DFT results

r2SCAN gives La$_5$Sn$_2$Bi$_2$ [Cmce] a total magnetic moment per atom of 0.10 μB/atom.
HSE06 gives In7CrV8O32 [C2/m] (remark: the magnetic order is undecided) a total magnetic moment per atom of 0.06 μB/atom.
r2SCAN+rVV10 gives Sc$_4$C$_2$I$_5$ [C2/m] a total magnetic moment per atom of 0.00 μB/atom.
r2SCAN+U predicts that Mo$_2$O$_3$ [R$\bar{3}$c] has a total magnetic moment per atom of 0.00 μB/atom.
r2SCAN predicts that Li$_2$CaGeSe$_4$ [I$\bar{4}$2m] has a total magnetic moment per atom of 0.00 μB/atom.
r2SCAN predicts that Sr$_5$ZnNb$_{36}$O$_{96}$ [C2] has a total magnetic moment per atom of 0.00 μB/atom.
r2SCAN gives BiGa$_{15}$Te$_8$Se$_{32}$ [I$\bar{4}$] a total magnetic moment per atom of 0.00 μB/atom.
r2SCAN+rVV10 predicts that Sc3Bi2Se [Fddd] has a total magnetic moment per atom of 0.00 μB/atom.
r2SCAN gives Gd$_2$SnSe$_5$ [Pbam] (remark: the magnetic order is undecided) a total magnetic moment per atom of 0.00 μB/atom.
r2SCAN predicts that Ti$_3$Mo$_3$B$_4$ [Amm2] has a total magnetic moment per atom of 0.00 μB/atom.
r2SCAN predicts that Pd12Cu6Sb [R-3] has a total magnetic moment per atom of 0.00 μB/atom.
r2SCAN+rVV10 gives ordered Mg$_{0.5}$Cd$_{0.5}$S [R$\bar{3}$m] a total magnetic moment per atom of 0.00 μB/atom.
HSE06 gives BiScO$_4$ [Cmmm] a total magnetic moment per atom of 0.00 μB/atom.
r2SCAN+rVV10 predicts that K2Pb2Te3 [C2/c] has a total magnetic moment per atom of 0.00 μB/atom.
r2SCAN predicts that PdCu$_3$Au$_4$ [P4/mmm] has a total magnetic moment per atom of 0.00 μB/atom.
r2SCANh predicts that Sr$_{16}$InRh$_7$Ta$_8$O$_{48}$ [I4/m] has a total magnetic moment per atom of 0.00 μB/atom.
r2SCAN predicts that Ca2Pt2Ga [C2/c] has a total magnetic moment per atom of 0.00 μB/atom.
r2SCANh gives PbZn$_{11}$W$_{12}$O$_{48}$ [C2] a total magnetic moment per atom of 0.00 μB/atom.
r2SCAN predicts that CeCoAl$_4$ [Pmma] (remark: the magnetic order is undecided) has a total magnetic moment per atom of 0.18 μB/atom.
r2SCAN gives NiPd$_{15}$B$_8$ [Cm] a total magnetic moment per atom of 0.00 μB/atom.
r2SCAN+rVV10 predicts that InSe [Pnnm] has a total magnetic moment per atom of 0.00 μB/atom.
r2SCAN gives ThCu2Ga3 [P6/mmm] a total magnetic moment per atom of 0.00 μB/atom.
r2SCAN predicts that LiNb$_4$S$_8$ [R3m] (remark: the magnetic order is undecided) has a total magnetic moment per atom of 0.14 μB/atom.
r2SCAN gives Tb2CoAl4Ge2 [I4/mmm] (remark: 4f moments left out) a total magnetic moment per atom of 0.00 μB/atom.
r2SCAN+rVV10 gives Eu2Zn2P3 [C2/m] a total magnetic moment per atom of 1.99 μB/atom.
r2SCAN gives ZrTe$_4$ [P4/mcc] a total magnetic moment per atom of 0.00 μB/atom.
r2SCAN gives InCrO3 [R-3] a total magnetic moment per atom of 0.00 μB/atom.
optB86b-vdW gives CsDyS$_2$ [P6$_3$/mmc] (remark: 4f moments left out) a total magnetic moment per atom of 0.00 μB/atom.
r2SCAN gives Ru$_5$Rh$_4$ [I4/mmm] a total magnetic moment per atom of 0.00 μB/atom.
B3LYP predicts that B1 MgSe has a total magnetic moment per atom of 0.00 μB/atom.
r2SCAN gives Heusler Fe$_2$TiAl a total magnetic moment per atom of 0.24 μB/atom. Experiment gives Fe2TiAl (phase not stated) a saturation moment per atom of 0.0275 μB (4.2 K).
r2SCAN gives Ti$_6$Ga$_2$O [P$\bar{3}$m1] a total magnetic moment per atom of 0.00 μB/atom.